Computed values

orthorhombic Hf4TiMo intermetallic (#38) by N12 -> density of states within about 0.2 eV of the Fermi level 1.355 states/eV per atom
rhombohedral Sc3S2 (scandium sulfide) (#166), -3% isotropic strain within the (10-10) plane by MGGAC (remark: doubtful: the average over energy may be far from the value at the Fermi level itself, and can even change the other way) -> density of states within about 0.2 eV of the Fermi level 0.759 states/eV per atom
tetragonal CrCo2Ge (chromium cobalt germanide) (#123), +1.6% isotropic strain within the (110) plane by WC -> density of states within about 0.2 eV of the Fermi level 0.516 states/eV per atom, mean Fermi velocity 2.307 10⁵ m/s, spin polarisation near the Fermi level 86.51 %, largest spin moment on one atom 1.995 μB
tetragonal VCu2Ge (vanadium copper germanide) (#139) by GGA-PBEsol -> density of states within about 0.2 eV of the Fermi level 0.845 states/eV per atom, mean Fermi velocity 3.284 10⁵ m/s
tetragonal ordered In0.5Al0.5Se (#123) by GGA-PBEsol -> density of states within about 0.2 eV of the Fermi level 0.442 states/eV per atom, mean Fermi velocity 8.358 10⁵ m/s
trigonal HfCo2NiSi5 (hafnium cobalt nickel silicide) (#156), uniaxial strain ε = +1.6% along [0001] by SOGGA -> density of states within about 0.2 eV of the Fermi level 0.384 states/eV per atom, energy relative to the unstrained cell 1.642 meV/atom, uniaxial stress, positive in tension 2.774 GPa
monoclinic CoCu7 intermetallic (#10) by BEEF-vdW -> density of states within about 0.2 eV of the Fermi level 0.503 states/eV per atom, spin polarisation near the Fermi level -39.71 %, largest spin moment on one atom 1.355 μB
monoclinic SrZnIn intermetallic (#12) by GGA-PBEsol -> density of states within about 0.2 eV of the Fermi level 0.523 states/eV per atom
rhombohedral ordered Zn0.75Cd0.25S0.5Se0.5 (#166) by r²SCAN-L -> density of states within about 0.2 eV of the Fermi level 0.179 states/eV per atom
rhombohedral V2Mn3CoPb2 intermetallic (#160) by optB88-vdW (remark: doubtful: the average over energy may be far from the value at the Fermi level itself, and can even change the other way) -> density of states within about 0.2 eV of the Fermi level 0.732 states/eV per atom
tetragonal RuTa, -0.5% isotropic strain within the (100) plane by DFT-LDA -> density of states within about 0.2 eV of the Fermi level 0.992 states/eV per atom, mean Fermi velocity 5.030 10⁵ m/s, energy relative to the unstrained cell 0.959 meV/atom, mean in-plane stress, positive in tension -1.824 GPa
monoclinic Ni3Au2CuSn2 intermetallic (#6), ε = +2.4% along [100], all other strain components zero by GGA-PBEsol -> density of states within about 0.2 eV of the Fermi level 0.581 states/eV per atom, energy relative to the unstrained cell 4.839 meV/atom, uniaxial stress, positive in tension 4.132 GPa
hexagonal CaAuSb (calcium gold antimonide) (#186), biaxially strained by +2.4% in the (10-10) plane, cell otherwise fixed by GGA-PBEsol (remark: doubtful: the average over energy may be far from the value at the Fermi level itself, and can even change the other way) -> density of states within about 0.2 eV of the Fermi level 0.057 states/eV per atom
hexagonal NbMo3Co3 intermetallic (#187), ε = -2.25% along [11-20], all other strain components zero by GGA-PBEsol -> density of states within about 0.2 eV of the Fermi level 0.943 states/eV per atom, energy relative to the unstrained cell 9.829 meV/atom, uniaxial stress, positive in tension -11.16 GPa
tetragonal YMnFeGe2 (yttrium manganese iron germanide) (#119), -0.75% isotropic strain within the (001) plane by HISS -> density of states within about 0.2 eV of the Fermi level 0.333 states/eV per atom, spin polarisation near the Fermi level -21.16 %, largest spin moment on one atom 3.766 μB
tetragonal HgGaSe2 (mercury gallium selenide) (#140), under an applied pressure of 4 GPa by SCAN -> density of states within about 0.2 eV of the Fermi level 0.413 states/eV per atom
hexagonal Mo2Cu3Ni3 intermetallic (#187), +3.6% shear deformation between [0001] and [11-20] by TPSS -> density of states within about 0.2 eV of the Fermi level 1.298 states/eV per atom
tetragonal V5MnFe4 intermetallic (#123), +1.5% isotropic strain within the (001) plane by r²SCAN (remark: doubtful) -> density of states within about 0.2 eV of the Fermi level 0.667 states/eV per atom, spin polarisation near the Fermi level 32.54 %, largest spin moment on one atom 2.601 μB
tetragonal potassium tetrafluoroaurate (#123) by r²SCAN -> density of states within about 0.2 eV of the Fermi level 0.155 states/eV per atom
hexagonal indium arsenide (#194) by HSE -> density of states within about 0.2 eV of the Fermi level 0.290 states/eV per atom, mean Fermi velocity 8.864 10⁵ m/s
trigonal In4NPAs2 (#156), under an applied pressure of 2 GPa by r²SCAN+D3(BJ) -> density of states within about 0.2 eV of the Fermi level 0.078 states/eV per atom
hexagonal SrAgSb (strontium silver antimonide) (#187) by GGA-PBEsol -> density of states within about 0.2 eV of the Fermi level 0.167 states/eV per atom, shear modulus (Hill average) 29.72 GPa, Young's modulus (Hill average) 74.37 GPa, elastic constant C11 122.0 GPa, elastic constant C12 48.47 GPa, elastic constant C13 23.01 GPa
Ag4Hg5Al (P4/mmm) by r²SCAN -> density of states within about 0.2 eV of the Fermi level 0.281 states/eV per atom
monoclinic Si7C (#6) by revTPSS -> density of states within about 0.2 eV of the Fermi level 0.076 states/eV per atom